Calculated properties

Within RPA@r²SCAN, Mg3ZnO2S2 (Pmm2) (remark: doubtful: the cell and its end members may not have kept one structure) is found to have an alloy formation enthalpy from the Pmmn parent compounds Mg₂OS and Zn₂OS of -25.15 meV per atom.